Calculated properties

According to HSE06, PbSnTeSe (Pmm2) (-1.5% [100] uniaxial strain) has a theoretical VBM–CBM gap of 0.26 eV.
At the r²SCAN level, TiPtSi (P63mc) shows a theoretical VBM–CBM gap of 0.00 eV.